Calculated properties

Formula; System; Method; Remark; Result
α-SiO2 (quartz) (10-10) with 7.6 vicinal Si–OH per nm²; etch step (*O)3Si(OH) + HF(g) + H2O(g) → (*O)2SiF(OH) + *OH + H2O(g) (HF breaking the Si-O back bond, with H2O as the proton's relay), 1.31 nm² cell; HSE06-D3(BJ)//r2SCAN+rVV10 with a ωB97M-V cluster correction; "not checked against measurements; a better way to the gas may need less"; E_des of the gaseous product 0.44 eV
H-transfer step from adsorbed CH2CCHC to the Ir(100) surface, CH2CCHC* → CHCCHC* + H*; -; r2SCAN+rVV10//rev-vdW-DF2; not checked against measurements; reaction energy relative to isolated adsorbed species, without coadsorbate interactions -0.70 eV